At the RPBE//PBE0-D3(BJ) level, the gas-phase reaction Al(CH3CH(CH2)CH3)I2 → AlI2 + CH3CH(CH2)CH3 (remark: not checked against measurements) shows a reaction enthalpy at 298 K of 258.9 kJ/mol.

At the PBE0-D3(BJ) level, the gas-phase reaction Sn(tBu)(NMe2)3 → SnH(tBu)(NMe2)2 + MeN=CH2 (remark: not checked against measurements) shows a reaction enthalpy at 298 K of 105.2 kJ/mol and a reaction entropy at 298 K and 1 bar of 179 J/(mol K).

At the r2SCAN+rVV10//PBE0-D3(BJ) level, the gas-phase reaction NH3 → NH2 + H (remark: not checked against measurements) shows a reaction enthalpy at 298 K of 430.2 kJ/mol.

According to PW6B95-D3(BJ)//ωB97X-D3(BJ), the vapor-phase conversion of AlF₃ to Al(N(CH₃)₂)F₂ by protonolysis with HN(CH₃)₂ (byproduct HF) has a reaction enthalpy at 298 K of 77.9 kJ/mol.

According to ωB97M-V//ωB97X-D3(BJ), the gas-phase ligand exchange PtCl2(CO)2 + SiH2I2 → PtClI(CO)2 + SiH2ClI (remark: not checked against measurements) has a reaction enthalpy at 298 K of -52.5 kJ/mol, a Gibbs energy of reaction at 100 °C and 1 bar of -56.3 kJ/mol, a Gibbs energy of reaction at 200 °C and 1 bar of -57.2 kJ/mol, a Gibbs energy of reaction at 300 °C and 1 bar of -58.1 kJ/mol and a Gibbs energy of reaction at 400 °C and 1 bar of -59.0 kJ/mol.

At the r2SCAN-D4//ωB97X-D3(BJ) level, the gas-phase reaction Al(CH3CH(CH3)O)(CH3)2 + Si(NH2)4 → Al(NHSi(NH2)3)(CH3)2 + CH3CH(CH3)OH (second reactant: a molecular model of an amino group; surface modeled: silicon nitride) (remark: not checked against measurements; the new group bends back onto the metal, which a surface may not allow) shows a reaction enthalpy at 298 K of -12.5 kJ/mol.

At the PBE0-D3(BJ) level, the gas-phase reaction Hf(NEt2)4 + H2O → Hf(NEt2)3(OH) + HNEt2 (remark: not checked against measurements) shows a reaction enthalpy at 298 K of -61.4 kJ/mol and a reaction entropy at 298 K and 1 bar of 44 J/(mol K).

According to CCSD(T)//PBE0-D3(BJ), the gas-phase reaction AsH2Br → AsH + HBr (remark: not checked against measurements) has a reaction enthalpy at 298 K of 175.2 kJ/mol.

At the r2SCAN-D4//ωB97X-D3(BJ) level, the gas-phase exchange reaction of (TMEDA)NiCl₂ with AlH(CH₃)₂ yielding (TMEDA)NiHCl and Al(CH₃)₂Cl (tmeda: tetramethylethylenediamine) (remark: not checked against measurements; a ground state's spin is unsure) shows a reaction enthalpy at 298 K of -8.9 kJ/mol.

At the ωB97M-V//ωB97X-D3(BJ) level, the gas-phase abstraction Ni(tmeda)Cl2 + CH3 → Ni(CH3N(CH2)CH2CH2N(CH3)CH3)Cl2 + CH4 (tmeda: tetramethylethylenediamine) (remark: this method missed its lab check on transition metals' reaction enthalpies; spin-contaminated) shows a reaction enthalpy at 298 K of -83.5 kJ/mol, a Gibbs energy of reaction at 100 °C and 1 bar of -80.1 kJ/mol, a Gibbs energy of reaction at 200 °C and 1 bar of -78.9 kJ/mol, a Gibbs energy of reaction at 300 °C and 1 bar of -77.5 kJ/mol and a Gibbs energy of reaction at 400 °C and 1 bar of -75.9 kJ/mol.

At the ωB97M-V//ωB97X-D3(BJ) level, the gas-phase reaction HfCp2Cl2 + C6H5OH → Hf(OC6H5)CpCl2 + CpH (second reactant: a molecular model of a phenolic hydroxyl; surface modeled: an oxidised carbon mask, or a resist) (remark: not checked against measurements) shows a reaction enthalpy at 298 K of -3.1 kJ/mol, a Gibbs energy of reaction at 100 °C and 1 bar of -7.6 kJ/mol, a Gibbs energy of reaction at 200 °C and 1 bar of -7.6 kJ/mol, a Gibbs energy of reaction at 300 °C and 1 bar of -7.3 kJ/mol and a Gibbs energy of reaction at 400 °C and 1 bar of -6.8 kJ/mol.

According to PW6B95-D3(BJ)//ωB97X-D3(BJ), the gas-phase oxygen transfer Ir(acac) + N2O → IrO(acac) + N2 (acac: acetylacetonate) (remark: the same calculation in ωB97M-V missed its lab check on transition metals' reaction enthalpies; strong spin-orbit coupling is left out) has a reaction enthalpy at 298 K of -314.1 kJ/mol.

At the CCSD(T)//PBE0-D3(BJ) level, the gas-phase reaction SiH3N(C(CH3)(NCH3))(CH3) → SiHN(C(CH3)(NCH3))(CH3) + H2 (remark: not checked against measurements) shows a reaction enthalpy at 298 K of 117.3 kJ/mol.

At the r2SCAN+rVV10//PBE0-D3(BJ) level, the gas-phase reaction Rh(acac)(cod) → Rh(acac) + cod (acac: acetylacetonate, cod: 1,5-cyclooctadiene) (remark: not checked against measurements; a ground state's spin is unsure) shows a reaction enthalpy at 298 K of 408.0 kJ/mol.

According to ωB97M-V//PBE0-D3(BJ), the gas-phase reaction InCl2(NHiPr) → InCl2(NH2) + propene (remark: not checked against measurements) has a reaction enthalpy at 298 K of 66.2 kJ/mol, a Gibbs energy of reaction at 298 K and 1 bar of 13 kJ/mol, a Gibbs energy of reaction at 500 K and 1 bar of -26 kJ/mol and a Gibbs energy of reaction at 700 K and 1 bar of -66 kJ/mol.

According to r2SCAN-D4//PBE0-D3(BJ), the gas-phase reaction Ti(nBu)Cl3 → TiHCl3 + C4H8 (C4H8: 1-butene) (remark: not checked against measurements) has a reaction enthalpy at 298 K of 149.4 kJ/mol.

According to optB88-vdW//PBE0-D3(BJ), the gas-phase reaction Al(CH3CH(CH2)CH3)2(iPr-amd) → Al(CH3CH(CH2)CH3)2 + iPr-amd (iPr-amd: N,N'-diisopropylacetamidinate) (remark: not checked against measurements) has a reaction enthalpy at 298 K of 488.5 kJ/mol.

At the PW6B95-D3(BJ)//ωB97X-D3(BJ) level, the gas-phase oxidative addition of H₂ to Pt(CH₃)₂(CO)₂ to form PtH₂(CH₃)₂(CO)₂ (remark: the same calculation in ωB97M-V missed its lab check on transition metals' reaction enthalpies) shows a reaction enthalpy at 298 K of 79.8 kJ/mol.

At the ωB97M(2)//PBE0-D3(BJ) level, the gas-phase reaction BH2(OEt) → BH + EtOH (remark: not checked against measurements) shows a reaction enthalpy at 298 K of 505.7 kJ/mol.

At the r2SCAN+rVV10//PBE0-D3(BJ) level, the gas-phase reaction Al(iPr-amd)I2 → Al(CH3)I2 + CH3CH(CH3)NCNCH(CH3)CH3 (iPr-amd: N,N'-diisopropylacetamidinate) (remark: not checked against measurements) shows a reaction enthalpy at 298 K of 281.5 kJ/mol.

According to PBE0-D3(BJ)//ωB97X-D3(BJ), the gas-phase oxidative addition Rh(MeCp) + Si2H6 → Rh(MeCp)(SiH3)2 (remark: the same calculation in ωB97M-V missed its lab check on transition metals' reaction enthalpies) has a reaction enthalpy at 298 K of -223.5 kJ/mol.

At the ωB97M(2)//PBE0-D3(BJ) level, the gas-phase reaction WBr4 + SiH4 → WHBr3 + SiH3Br (remark: not checked against measurements) shows a reaction enthalpy at 298 K of 40.6 kJ/mol.

According to optB88-vdW//PBE0-D3(BJ), the gas-phase reaction BH2I → BHI + H (remark: not checked against measurements) has a reaction enthalpy at 298 K of 423.8 kJ/mol.

At the CCSD(T)//PBE0-D3(BJ) level, the gas-phase reaction Ta(OMe)5 + H2O → Ta(OH)(OMe)4 + MeOH (remark: not checked against measurements) shows a reaction enthalpy at 298 K of 8.9 kJ/mol.